Simulation summary

compound	symmetry	system	method	remark	result
Rb2Li14Pb3O14	Immm, orthorhombic	cerium dopant on a lead site, site 4i at 0 0 0.23, in the growth that favours it most	r2SCAN with HSE06 band edges	-	defect formation energy with E_F halfway between the VBM and CBM -0.05 eV
B1 MgO	-	Co_{Mg} defect	HSE06	-	spectral width of the emission at room temperature (h⁺ capture, initial q = -1) 0.75 eV
monoclinic O9 Se2 V2	P21/c	-	r2SCAN+rVV10	-	hull distance 0.0 meV/atom; energy of cohesion 4.86 eV per atom; mass per unit volume 3.98 g/cm3
rhombohedral BaTiO3	R3m	Al on Ti's site	r2SCAN with HSE06 band edges	-	N_unpaired (q = +1) 0.00; N_unpaired (q = 0) 1; N_unpaired (q = -1) 0.00
monoclinic Ca1 O6 P2(011) surface	P21/c	O-terminated, with O (out of CaO), Ca, Ca (out of CaO), PO3, 2 O, P and 3 O beneath, from the bulk band edges	HSE06	-	valence band maximum below the vacuum level 8.82 eV
monoclinic C6H6CuN8O4(001) surface	P21/c	terminated by N (out of ON2), with N, CH, ON (out of ON2) and N beneath	r2SCAN+rVV10	-	Cu magnetic moment (topmost sites, within atomic spheres) 0.61 μ_B
B-Ta2O5	-	V_{O} defect, site 8f at 0.11 0.45 0.97, in the growth that favours it most	r2SCAN with HSE06 band edges	further charges may be stable	defect formation energy with E_F halfway between the VBM and CBM -1.18 eV
hexagonal Sr3MnN3 (strontium manganese nitride)	P63/m	(0001) slab, Sr3MnN3-terminated, with Sr3MnN3 beneath	r2SCAN	-	Mn magnetic moment (topmost sites, within atomic spheres) 0.21 μ_B